First-principles data

r2SCAN+rVV10 with HSE06 band edges gives V<sub>Sb</sub> in rhombohedral antimony triiodide (remark: further charges may be stable) a (+1/-2) defect level above the top of the valence band of 0.52 eV, a (+1/-2) defect level below the bottom of the conduction band of 2.09 eV, a (-2/-3) defect level above the top of the valence band of 0.82 eV and a (-2/-3) defect level below the bottom of the conduction band of 1.80 eV. r2SCAN with HSE06 band edges predicts that Ca<sub>i</sub> in tricalcium tungstate (P2<sub>1</sub>/c) (remark: further charges may be stable) has a (+2/+1) defect level above the top of the valence band of 3.70 eV and a (+2/+1) defect level below the bottom of the conduction band of 0.98 eV. HSE gives V<sub>C</sub>–H<sub>i</sub> in diamond (carbon) a (+1/0) defect level above the top of the valence band of 0.55 eV, a donor ionization energy (+1/0) of 4.75 eV, an acceptor ionization energy (0/-1) of 2.36 eV, a (0/-1) defect level below the bottom of the conduction band of 2.95 eV, a (-1/-2) defect level above the top of the valence band of 4.44 eV and a (-1/-2) defect level below the bottom of the conduction band of 0.87 eV. HSE predicts that S on N's site in BaHfN2 (P4/nmm) (site 2c at 0.25 0.25 0.68) has a (+1/0) defect level above the top of the valence band of 2.29 eV and a donor ionization energy (+1/0) of 0.00 eV. HSE gives Pb<sub>Bi</sub> in γ-BiBO a (+1/0) defect level above the top of the valence band of 0.43 eV, a donor ionization energy (+1/0) of 4.51 eV, an acceptor ionization energy (0/-1) of 0.92 eV and a (0/-1) defect level below the bottom of the conduction band of 4.02 eV. r2SCAN with HSE06 band edges predicts that Fe<sub>Ac</sub> in AcSF (P4/nmm) has a (+1/0) defect level above the top of the valence band of 0.62 eV, a donor ionization energy (+1/0) of 2.30 eV, an acceptor ionization energy (0/-1) of 1.36 eV and a (0/-1) defect level below the bottom of the conduction band of 1.56 eV. r2SCAN with HSE06 band edges predicts that V<sub>O</sub> in gamma-C2S (on the 8d position, fractional coordinates 0.16, 0.56, 0.3) (remark: further charges may be stable) has a (+2/+1) defect level above the top of the valence band of 3.23 eV, a (+2/+1) defect level below the bottom of the conduction band of 2.69 eV, a (+1/0) defect level above the top of the valence band of 3.25 eV and a donor ionization energy (+1/0) of 2.68 eV. HSE gives Ge on Al's site next to O on N's site in wurtzite AlN (P63mc) a (+2/0) defect level above the top of the valence band of 3.06 eV, a (+2/0) defect level below the bottom of the conduction band of 2.53 eV, a (0/-2) defect level above the top of the valence band of 5.36 eV and a (0/-2) defect level below the bottom of the conduction band of 0.24 eV. HSE predicts that Mg<sub>Al</sub> in ordered Ga<sub>0.5</sub>Al<sub>0.5</sub>Sb (I-42d) has an acceptor ionization energy (0/-1) of 0.02 eV and a (0/-1) defect level below the bottom of the conduction band of 1.39 eV. HSE gives Bi on Ga's site in BiGaTeO6 (P312) (remark: further charges may be stable) a (+2/0) defect level above the top of the valence band of 1.28 eV and a (+2/0) defect level below the bottom of the conduction band of 2.31 eV. r2SCAN+rVV10 with HSE06 band edges predicts that O on Bi's site in Ca4Bi2O (I4/mmm) has a (+1/0) defect level above the top of the valence band of 1.06 eV, a donor ionization energy (+1/0) of 0.36 eV, an acceptor ionization energy (0/-1) of 1.17 eV and a (0/-1) defect level below the bottom of the conduction band of 0.26 eV. r2SCAN+rVV10 with HSE06 band edges gives Sn vacancy in Ag2MgSnSe4 (I-4) (remark: further charges may be stable) a (+2/+1) defect level above the top of the valence band of 0.36 eV, a (+2/+1) defect level below the bottom of the conduction band of 0.94 eV, a (+1/-1) defect level above the top of the valence band of 0.84 eV and a (+1/-1) defect level below the bottom of the conduction band of 0.46 eV. r2SCAN with HSE06 band edges predicts that La<sub>Ca</sub> in AlCa<sub>3</sub>P<sub>3</sub> (Pnma) (4c position, (x, y, z) = (0.07, 0.25, 0.1)) has a (+1/0) defect level above the top of the valence band of 1.54 eV and a donor ionization energy (+1/0) of 0.02 eV. HSE gives Co on Ga's site in AgGaS2 (Pna21) an acceptor ionization energy (0/-1) of 0.35 eV and a (0/-1) defect level below the bottom of the conduction band of 2.04 eV. r2SCAN+rVV10 with HSE06 band edges predicts that Ca<sub>Sb</sub> in Ca<sub>2</sub>Sb<sub>2</sub>S<sub>5</sub> (P2<sub>1</sub>/c) (Wyckoff position 4e at (0.38, 0.66, 0.95)) (remark: further charges may be stable) has a (+1/-1) defect level above the top of the valence band of 0.35 eV and a (+1/-1) defect level below the bottom of the conduction band of 1.79 eV. r2SCAN with HSE06 band edges gives H<sub>i</sub> in Nb<sub>3</sub>Sc<sub>11</sub>O<sub>24</sub> (P1) a (+1/-1) defect level above the top of the valence band of 3.48 eV and a (+1/-1) defect level below the bottom of the conduction band of 1.04 eV.